compound; symmetry; case; functional; remark; result
ZrHf5S3; #146; -; DFT (r2SCAN); -; "density of states within about 0.4 eV of the Fermi level 0.296 states/eV per atom; shear modulus (Hill average) 64.90 GPa; Young's modulus (Hill average) 168.1 GPa; energy of mixing from Zr2S and Hf2S in the P-3m1 structure 0.922 meV/atom; Poisson's ratio (Hill average) 0.295; longitudinal speed of sound in a polycrystal 4.671 km/s"
AuCs2H5; #107; -; DFT (r2SCAN); -; mean electron mass 0.78 m_e
(110) ZnAu2Sc surface; #225; d_slab = 9.2 Å; DFT (r2SCAN); doubtful; density of states within about 0.2 eV of the Fermi level 0.512 states/eV per atom
Bi3SbSe8; #1; -; rev-vdW-DF2; -; energy of mixing from SbSe2 and BiSe2 in the C2/m structure 0.705 meV/atom
Sr3Pt7Zn2; C2/m; Ni substituting for Zn, 1 in 6; PET-OMat-S (machine-learned potential); -; substitution energy 0.78 eV
(10-10) Au3Pd surface; #194; d_slab = 9.8 Å; hybrid DFT (HSE06); doubtful: it includes the strain energy of another functional's geometry; surface energy 0.97 J/m2
(110) CuRh4 surface; #87; d_slab = 8.4 Å; DFT (r2SCAN); -; surface energy 2.70 J/m2
CoCu2GeS4; #121; boron atom occupying a germanium lattice site (B_Ge), 1 out of 4; MACE-MPA-0+D3(BJ) (machine-learned potential); not the ground state; substitution energy 0.14 eV
(110) InCuPdHf surface; #216; d_slab = 6.8 Å; DFT (r2SCAN); -; surface energy 1.61 J/m2
IrGe2; #225; antimony atom occupying a germanium lattice site (Sb_Ge), 1 out of 16; GAM; -; density of states within about 0.4 eV of the Fermi level 0.413 states/eV per atom
SnPS3; -; thallium atom occupying a tin lattice site (Tl_Sn) in a sheet, x_Tl = 25%; WC; -; "net spin moment of the cell 0.988 μB; largest spin moment on one atom 0.144 μB"
Ir3MoTi2Hf2; #22; -; DFT (PBEsol); -; volume 15.9 Å³/atom
Fe10CoPd; C2/m; -; DFT (PBEsol); -; net moment 2.26 μB/atom
GaN; -; (110) slab, thickness ≈ 8 Å; DFT (PBEsol); -; "share of 589 nm light that the free film absorbs 9.402 %; share of 193 nm light that the free film absorbs 23.19 %"
ordered MoS0.5SeTe0.5; #160; neutral missing tellurium atom (v_Te), 24-atom supercell, elemental reference states; MACE-MPA-0 (machine-learned potential); doubtful: it includes the strain energy of another functional's geometry; defect formation energy 1.26 eV
BaSnBi2; Cmcm; (010) surface, 12.3 Å film; DFT (PBEsol); -; work function 2.94 eV
WZrO4; #141; -; DFT (LDA); -; density of states within about 0.4 eV of the Fermi level 0.682 states/eV per atom
Al2MgSe4; #82; neutral missing magnesium atom (v_Mg), periodic cell with 35 atoms; DFT (PBEsol); -; "computed widest gap near the Fermi level 2.300 eV; computed gap between filled and empty levels 0.000 eV"
InGa2P2Sb; Imm2; (010) surface, 8.2 Å film; DFT (PBEsol); -; electron affinity 4.15 eV
(001) In6NiRh5 surface; #10; d_slab = 6.8 Å; HSEsol; -; computed band gap 0.00 eV
Zr3ScS; #221; -; LDA (VWN); -; density of states within about 0.4 eV of the Fermi level 0.977 states/eV per atom
(10-10) CoRh surface; #164; d_slab = 9.0 Å; DFT (LDA); -; "density of states within about 0.2 eV of the Fermi level 1.491 states/eV per atom; spin polarisation near the Fermi level -23.58 %; largest spin moment on one atom 1.810 μB"
CoCr3Nb2; #166; -; DFT (r2SCAN); -; "lattice constant a 4.750 Å; lattice constant c 12.33 Å"
Na2TcI6; R-3; Cl substituting for I, 1 in 24; r2SCAN+rVV10; -; density of states within about 0.4 eV of the Fermi level 0.822 states/eV per atom